## zinc blende GaAs, tungsten in an interstitial position (Wᵢ), charge +2, spin 1, about C3v symmetry, nucleus: As with 4 Ga at 2.50 to 2.53 Å and 1 W at 2.78 Å, 2.78 Å from the atom with the most spin, mean of 3 alike
PBEsol on HSE06 geometries results
remark: the isotropic part lacks core polarization; in a test radical the isotropic part was over 25% off the all-electron value
A_iso(⁷⁵As): 0.55 MHz
axial component T of the As-75 hyperfine tensor (A∥ = a_iso + 2T): 16.8 MHz